First-principles data

Within RPBE on rescaled r²SCAN geometries, carbon in an interstitial position (Cᵢ) in nickel disilicide in Fm3̄m (p(CH₄) = p(H₂) = 1 bar, assuming no compound formation) (remark: not checked against measurements) is found to have a common logarithm of the equilibrium C-to-host atom ratio in solid solution at 100 °C of -51.5, a common logarithm of the equilibrium C-to-host atom ratio in solid solution at 400 °C of -25.9 and a common logarithm of the equilibrium C-to-host atom ratio in solid solution at 800 °C of -13.8.